{"formula": "gaseous Cr(C6H6)⁻", "case": "sextet, in loosely held pieces, anion of: (benzene)chromium", "xc": "PBE0-D3(BJ)//ωB97X-D3(BJ)", "remark": "the quartet is spin-contaminated, so the true gap may differ much", "electronic energy of the quartet relative to the sextet [eV]": 0.65}